{"compound": "non-crystalline In–Ga–Zn oxide with [In]:[Ga]:[Zn] = 5:1:3", "system": "O atom (bonded to 2 In and 1 Ga; 3.74 Å from the defect) at interstitial H (charge +1; as a hydroxyl; nearest metals Ga at 2.3 Å, In at 2.5 Å, Ga at 2.8 Å, In at 2.9 Å and Zn at 3.0 Å)", "method": "r2SCAN meta-GGA", "remark": "such values missed their lab check; a learned potential made the glass; includes a lasting rearrangement of the glass; the sign means little, as η is near 1", "C_Q(¹⁷O) [MHz]": 3.99, "quadrupolar asymmetry parameter ηQ": 0.96}
{"compound": "gas-phase ion-pair formation e⁻ + Mg(OH)(acac) → Mg(acac)⁺ + OH⁻ + e⁻", "system": "acac: acetylacetonato", "method": "r2SCAN-D4//ωB97X-D3(BJ)", "remark": "not checked against measurements", "thermodynamic threshold energy at 0 K [eV]": 9.11}
{"compound": "a free-standing (210) film of 8 cation layers cut from antipolar orthorhombic (Pbca) HfO2", "system": "indexed on a 10.0 × 5.2 × 5.0 Å cell, with 3 H2O taken up on each face per 73 Å² cell", "method": "r2SCAN+rVV10", "remark": "not checked against measurements", "average bond length of 3-fold coordinated surface O [Å]": 2.09, "average Bader charge on surface O atoms bonded to 3 cations [e]": -1.31, "mean cation–OH bond distance for 1-fold coordinated OH at the surface [Å]": 1.98, "net Bader charge averaged over surface OH units each bonded to 1 metal ion [e]": -0.67, "average metal–OH bond length of surface μ_2-OH [Å]": 2.17, "average Bader charge per surface OH group with 2 cation neighbors [e]": -0.69}
{"compound": "bare molybdenum (110) substrate", "system": "band of the W-C stretch of C bonded to O and W (mixed with the skeletal bend at C bonded to O and W; 2 modes per cell) at the reacting site after the step W(CO)6 → W(CO)5* + CO*, cell area 1.1 nm²", "method": "r2SCAN+rVV10", "remark": "such values missed their lab check in r2SCAN+rVV10; the product may have lower forms", "minimum harmonic wavenumber among the band's modes [cm⁻¹]": 420, "harmonic frequency ω of the band's highest-frequency mode [cm⁻¹]": 426}
{"compound": "the gas-phase protolysis Nb(OH)2Cl3 + H2O → Nb(OH)3Cl2 + HCl", "method": "r2SCAN-D4//ωB97X-D3(BJ)", "remark": "the same calculation in ωB97M-V missed its lab check on activation energies; the saddle lies below the separated products", "Δ‡H at 298 K (singlet PES, referenced to separated reactants) [kJ/mol]": -5.8}
{"compound": "post-reaction complex for the gas-phase ligand metathesis Ti(CH3)Cl3 + Zn(C2H5)2 → Ti(C2H5)(CH3)Cl2 + Zn(C2H5)Cl", "system": "in the singlet electronic state", "method": "r2SCAN-D4//ωB97X-D3(BJ)", "remark": "not checked against measurements", "H − H(separated reactants) at 298 K [kJ/mol]": -38.0}
{"compound": "cubic GaAs", "system": "beryllium–hydrogen defect pair (Be_Ga–H_i), charge 0, atom: Be with 3 As at 2.22 to 2.23 Å, part of the defect", "method": "HSE06 ΔSCF on r2SCAN geometries", "remark": "such values missed their lab check, which had only other elements; one k-point can split like atoms by about 0.3 eV", "Be 1s core-level shift with respect to Be_Ga in the -1 charge state [eV]": 0.71}
{"compound": "non-crystalline In–Ga–Zn oxide with [In]:[Ga]:[Zn] = 2:1:2", "system": "O atom (bonded to 1 In and 2 Ga at 1.81 to 2.33 Å), pristine, quenched model 5", "method": "HSE06 on r2SCAN geometries", "remark": "such values missed their lab check; a learned potential made the glass", "C_Q(¹⁷O) [MHz]": 5.56}
{"compound": "zinc-blende ZnSe", "space_group": "F-43m", "system": "N on Se's site next to a vacancy of Se, in its lowest form at each charge", "method": "HSE06 hybrid DFT", "remark": "not checked against measurements", "ε(+1/-1) − E_VBM at ΔV/V = -1.5% (hydrostatic) [eV]": 1.720, "ε(+1/-1) − E_VBM at ΔV/V = +1.5% (hydrostatic) [eV]": 1.972, "(+1/-1) transition level above the valence band maximum under -2% biaxial (001) in-plane strain, for the lowest-energy orientation [eV]": 1.645, "(+1/-1) transition level above the valence band maximum under +2% biaxial (001) in-plane strain, for the lowest-energy orientation [eV]": 1.887, "(+1/-1) charge transition level above the VBM at -1% strain under uniaxial stress along [110], most favorable defect orientation [eV]": 1.756, "(+1/-1) charge transition level above the VBM at +1% strain under uniaxial stress along [110], most favorable defect orientation [eV]": 1.848}
{"compound": "the aqueous oxidation of the Si-Si bond of Si(SiH3)(OH)2-SiH3 (a cluster model of silicon) by HO2⁻", "system": "4 further explicit waters, etchant at 1 mol/L, multistep oxidation", "method": "PBE0-D3(BJ)/SMD//B3LYP-D4", "remark": "this method missed its lab check; the change with temperature is unreliable", "log10 of the reaction rate per bond in 1/s from the Eyring equation at 80 °C with 1 M etchant": 6.5}
{"compound": "Ga_As near the Al2O3/cation-terminated In0.5Ga0.5As(001) interface", "system": "2.6 Å into the In0.5Ga0.5As from interface 1, the upper cation-terminated (001) face of In0.5Ga0.5As against Al2O3, at a site bonded to 2 Ga + 2 In, Fermi level at the VBM of In0.5Ga0.5As, against α-Ga and grey As", "method": "HISS", "remark": "one site in one model; a hybrid's energy for a metal is a doubtful reference; not checked against measurements", "ΔEf, charge state -2 [eV]": 3.77}
{"compound": "a Si dangling bond (backed by three O) near the interface of SiO2 on Si(110)", "system": "4.3 Å into the amorphous SiO2 from interface 2, total charge 0, reaction: Si• + NH3 → Si-NH2 + H", "method": "LC-ωPBE", "remark": "one path at one site in one model; the bonds that change differ from those named; an end point may not be fully relaxed; not checked against measurements", "apparent activation energy relative to the separated neutral dangling bond and gas-phase NH3 [eV]": 0.48, "ΔEFS vs. DB⁰ + NH3(g) [eV]": -0.02}
{"compound": "Ru2Al3", "space_group": "I4/mmm", "system": "Ge migration by the vacancy mechanism, on Al's site, paired with a vacancy of Al", "method": "r2SCAN meta-GGA", "remark": "not checked against measurements", "impurity–vacancy binding energy (positive if attractive) [eV]": 0.20}
{"compound": "2H-WSe2", "space_group": "P63/mmc", "system": "vacancy of W next to interstitial H, 2H polytype, at the measured lattice, charge -2, Cs but nearly C2v symmetry, local vibrational mode: the highest of 3", "method": "r2SCAN meta-GGA", "wave number within the harmonic approximation [cm⁻¹]": 1239, "harmonic frequency with the defect's H replaced by D [cm⁻¹]": 878}
{"compound": "fcc Rh Σ3(111)[1-10] symmetric tilt GB (coherent twin) with Ag solute", "system": "on Rh sites, solute coverage 3.2 atoms/nm²", "method": "PBEsol + Landauer transport", "remark": "the same calculation in r2SCAN missed its lab check on pure metals' clean boundaries; may not be converged", "segregation-induced change in GB specific resistance [fΩ m²]": 0.12, "ASR (area-specific resistance) [fΩ m²]": 0.198, "average electron reflection coefficient [%]": 30.4, "Landauer conductance divided by cross-sectional area [×10¹⁵ S/m²]": 1.532}
{"compound": "α-cristobalite SiO2(101) with 4.9 single silanols per nm²", "system": "band of the O-H stretch of OH bonded to Si (one mode per cell) at the reacting site before the step O-SiMe3* + Si2Cl6 → O-Si(SiCl3)Cl2* + SiMe3Cl (earlier: SiMe3(NMe2) binds at O-H and loses NMe2 as HNMe2; SiCl3 = trichlorosilyl), 1.6 nm² cell", "method": "DFT (PBEsol)", "remark": "such values missed their lab check in r2SCAN+rVV10", "wave number (harmonic) [cm⁻¹]": 3651}
{"compound": "Al diffusion along the Σ7 (321)[-111] symmetric tilt grain boundary in fcc Ir", "method": "RPBE", "remark": "the same calculation in r2SCAN missed its lab check", "Ea along [-111], with any defect formation energy included [eV]": 2.38, "Ea along [1-45], with any defect formation energy included [eV]": 2.50, "activation energy difference relative to bulk diffusion, along the easiest direction [eV]": -1.47, "difference between grain-boundary and bulk activation energies plus segregation energy (lowest-barrier direction) [eV]": -1.60}
{"compound": "Ru(Me-amd)2(CO)2 adsorbed on Ru(0001) precovered with 10.1 H per nm²", "system": "1.59 nm² cell, Me-amd: N,N'-dimethylacetamidinate", "method": "r2SCAN+rVV10//rev-vdW-DF2", "remark": "the same calculation in rev-vdW-DF2 missed its lab check on clean surfaces; the search may have missed a lower arrangement of the layer", "chemisorption or physisorption energy (negative if bound) [eV]": -4.39, "change in E_ads with respect to the pristine surface (positive = less strongly bound) [eV]": 1.14}
{"compound": "Ni(PF3)4 adsorbed on Ni/Si-terminated NiSi(111) precovered with 1.9 PF3 per nm²", "system": "1.54 nm² cell", "method": "rev-vdW-DF2", "remark": "this method missed its lab check on clean surfaces", "chemisorption or physisorption energy (negative if bound) [eV]": -0.67, "change in E_ads with respect to the pristine surface (positive = less strongly bound) [eV]": -0.14}
{"compound": "Na2Si2O5 (amorphous)", "system": "one H2O molecule, most stable location in one simulation box, center-to-nearest-atom distance in undisturbed glass: 2.34 Å, shortest contact: H···O 1.58 Å", "method": "r2SCAN+rVV10", "remark": "not checked against measurements; a learned potential made the glass; for the intact gas, which may also react with the glass", "E_sol (vs. free gas, < 0 if bound) [eV]": -1.32, "zero-point energy correction to the solution energy [eV]": 0.12}
{"compound": "non-crystalline In–Ga–Zn oxide with [In]:[Ga]:[Zn] = 2:1:3", "system": "Zn atom (bonded to 4 O; 3.56 Å from the defect) at interstitial H (charge -1; as a hydroxyl; nearest metals Zn at 2.5 Å, Zn at 2.6 Å, In at 2.8 Å, Ga at 3.0 Å and In at 3.2 Å)", "method": "r2SCAN meta-GGA", "remark": "such values missed their lab check; a learned potential made the glass; it may ionize in a larger cell; metals trap two of the electrons, and in HSE06 such forms are almost never as stable as charge +1; includes a lasting rearrangement of the glass; the sign means little, as η is near 1", "⁶⁷Zn quadrupolar coupling constant C_Q [MHz]": -11.7, "quadrupolar asymmetry parameter ηQ": 0.90}
{"compound": "iPrOH adsorbed on hydroxylated wurtzite ZnO(0001), with 5.6 bridging OH per nm²", "system": "coverage 0.92 per nm², reacted: split into C3H7O (on Zn) and H (on O), 1 O-H bond opened", "method": "ωB97M-V//r2SCAN+rVV10", "remark": "not checked against measurements; the slab has an unscreened polarization field; other products may be lower", "reactive adsorption energy from the gas (negative if exothermic) [eV]": -1.36}
{"compound": "MoP", "space_group": "No. 187", "system": "rhodium replacing phosphorus (Rh_P)", "method": "r2SCAN meta-GGA", "remark": "not checked against measurements", "solution energy of Rh relative to bulk Rh and bulk P [eV]": 3.60}
{"compound": "substrate-free ZrO2 film 8 cation layers thick, cut parallel to the (210) plane of the antipolar Pbca crystal", "system": "indexed in a 10.1 × 5.3 × 5.1 Å basis, double-sided H2O adsorption, 3 per side per 74 Å² cell", "method": "r2SCAN+rVV10", "remark": "not checked against measurements; sensitive to the arrangement of H; the k-mesh can miss a band edge", "E_vac − E_CBM(bulk) averaged over both faces [eV]": 2.25}
{"compound": "gaseous GaCl3(NMe3)", "system": "name: trichloro(trimethylamine)gallium", "method": "G0W0@ωB97X-D3(BJ)//ωB97X-D3(BJ)", "remark": "not checked against measurements", "binding energy of occupied level 2, counted from the highest, with levels of like energy grouped [eV]": 11.2, "binding energy of occupied level 3, counted from the highest, with levels of like energy grouped [eV]": 11.3, "binding energy of occupied level 4, counted from the highest, with levels of like energy grouped [eV]": 11.5, "binding energy of occupied level 5, counted from the highest, with levels of like energy grouped [eV]": 12.3, "binding energy of occupied level 6, counted from the highest, with levels of like energy grouped [eV]": 12.7, "binding energy of occupied level 7, counted from the highest, with levels of like energy grouped [eV]": 14.4}
{"compound": "O-doped SiGe (F-43m, 3.7×10²⁰ cm⁻³, 1.56% of Ge sites substituted)", "system": "ordered alloy, periodic array of neutral dopants, at the undoped r2SCAN lattice, site symmetry mm2, no spin-orbit coupling", "method": "TASK on r2SCAN geometries", "remark": "not checked against measurements", "doping-induced shift of the lowest VBM-derived level [eV]": -0.097, "spectral weight of the lowest sublevel of the split valence band edge [%]": 56, "doping-induced shift of the second-lowest VBM-derived level [eV]": 0.014, "spectral weight of the second-lowest sublevel of the split valence band edge [%]": 32, "shift upon doping of the third-lowest split VB-edge level [eV]": 0.764, "spectral weight of level 3 (third-lowest in energy) of the split valence band edge [%]": 8}
{"compound": "non-crystalline In–Ga–Zn oxide with [In]:[Ga]:[Zn] = 1:3:2", "system": "Zn atom (bonded to 4 O; 3.67 Å from the defect) at an O vacancy (charge +2; the missing O was bonded to 2 Ga and 1 Zn; nearest metals Ga at 1.9 Å, Zn at 2.6 Å, Ga at 2.6 Å, Ga at 3.3 Å and Zn at 3.4 Å)", "method": "r2SCAN meta-GGA", "remark": "not checked against measurements; a learned potential made the glass; without the cell's charged background, about 0.2 eV higher per unit of positive charge; with the core hole its sign may differ", "initial-state Zn 1s core-level binding energy shift relative to the Zn average in the defect-free film [eV]": 0.01, "ΔEB(Zn 1s, initial state) with respect to the same site in the defect-free cell [eV]": -0.17}
{"compound": "polar orthorhombic (Pca21) HfO2 with Ca on 6.25% of the cation sites and Nb on 12.5% of the cation sites", "system": "zero external stress, one special quasi-random Hf26Nb4Ca2O64 cell, domain-wall-free switching with interchange of the spacer and polar layers", "method": "r2SCAN+rVV10", "anion switching displacement relative to the cations (mean) [Å]": 0.558, "path-averaged Z* per anion [e]": -1.98}
{"compound": "amorphous In-Zn oxide (In:Zn = 1:2)", "system": "O atom (neighbours Zn at 1.96 Å (which has 4 O), Zn at 2.09 Å (4 O), In at 2.19 Å (6 O), In at 2.21 Å (6 O)), defect-free, quenched sample 3, 1 eV broadening, energy scale calibrated to ZnO's measured peak", "method": "r2SCAN with half a core hole", "remark": "such values missed their lab check; a learned potential made the glass", "photon energy at which the O K-edge absorption cross section first reaches 0.25 Mb [eV]": 531.65, "normalized first moment of the O K-edge XAS spectrum over 528–548 eV [eV]": 538.57, "O K-edge XANES peak energy (peak 1 of 2) [eV]": 534.1, "photon energy of O K-edge absorption peak 2 of 2 [eV]": 537.1}
{"compound": "HfSiO4", "space_group": "I41/amd", "system": "B on Si's site next to P on Si's site, charge -1, spin 1/2, about C1 symmetry, nucleus: O with 1 P at 1.68 Å and 2 Hf at 2.11 to 2.18 Å, 1.68 Å from the atom with the most spin", "method": "DD-PBE0 on HSE06 geometries", "remark": "this charge is never the stable one", "isotropic ¹⁷O HFCC [MHz]": -151, "¹⁷O anisotropic hfi parameter (A∥ − a)/2 [MHz]": -27.6, "CQ(¹⁷O) [MHz]": -4.13, "∫(ρ↑ − ρ↓) dV over the atom's Voronoi cell [electrons]": 0.172}
{"compound": "reaction TaCp(CO)3* → TaCp(CO)2* + CO* on N-terminated ε-TaN(10-11)", "method": "harmonic transition-state theory on r2SCAN+rVV10//rev-vdW-DF2", "remark": "the same calculation in rev-vdW-DF2 missed its lab check on barriers; a pose with a barely broken bond is lower; the saddle has no imaginary mode on a rigid slab; an earlier saddle may be higher", "log10(k_rev/s⁻¹) at 300 °C, per site at unit coverages": 7.2}
{"compound": "Rh at the Σ5 (310)[001] symmetric tilt grain boundary in fcc Cu", "system": "substituting for Cu 2.1 Å from the boundary plane, one solute atom per 0.81 nm²", "method": "r2SCAN meta-GGA", "remark": "this method missed its lab check", "dopant or impurity segregation energy, bulk Cu substitutional site as zero (negative if trapped) [eV]": -0.02}